Within PBE0-D3(BJ) on r2SCAN+rVV10 geometries, one CO molecule in GeS₂ (amorphous) (at one cell's lowest site, centred 2.98 Å from the nearest atom of the undisturbed glass, closest contact C to Ge 2.40 Å) (remark: not checked against measurements; a learned potential made the glass) is found to have a binding energy of the dissolved species in the host (free gas as zero, negative if bound) of -0.25 eV.

Within PBEsol on r2SCAN geometries, an extra Rh atom in amorphous SrTiO3 (charge +1, Fermi level at mid-gap, mean over cells' lowest sites) (remark: not checked against measurements; a learned potential made the glass) is found to have a solution energy with bulk rhodium as the reference state of 1.39 eV and a solution energy (atomic Rh reference) of -5.29 eV.

Within DFT-r2SCAN, a W-on-Ta substitution (W(Ta)) in Ta₅N₆ [P6₃/mcm] (the lowest of the inequivalent sites) (remark: not checked against measurements; the ideal crystal is unstable in this method) is found to have a dissolution energy of W with elemental bulk W and Ta as reference states of 1.99 eV.

A Hf-on-Ti substitution (Hf(Ti)) in Ti₂AlN [P6₃/mmc] was studied in RPBE on r2SCAN geometries (remark: not checked against measurements), where its dissolution energy of Hf with elemental bulk Hf and Ti as reference states equals 0.46 eV.

Within DFT-r2SCAN, Cr on Nb's site in NbC [Fm-3m] (remark: not checked against measurements) is found to have a dissolution energy of Cr with elemental bulk Cr and Nb as reference states of 1.68 eV.

Within RPBE on r2SCAN geometries, a Be-on-Mo substitution (Be(Mo)) in dimolybdenum carbide [Pbcn] (remark: not checked against measurements) is found to have a dissolution energy of Be with elemental bulk Be and Mo as reference states of 1.24 eV.

Within DFT-r2SCAN, nickel interstitial in amorphous GeO₂ (charge 0, mean over cells' lowest sites) (remark: not checked against measurements; a learned potential made the glass) is found to have a solution energy with bulk nickel as the reference state of 0.76 eV and a solution energy (atomic Ni reference) of -3.83 eV.

Within optB86b-vdW on r2SCAN geometries, an Al-on-Si substitution (Al(Si)) in titanium disilicide [Cmcm] (the lowest of the inequivalent sites, rich limits set by the pure elements or spontaneous vacancies, ignoring other compounds) (remark: not checked against measurements) is found to have an Al impurity formation energy in the Ti-rich limit, referenced to bulk Al of -0.91 eV and an Al impurity formation energy in the Si-rich limit, referenced to bulk Al of -0.06 eV.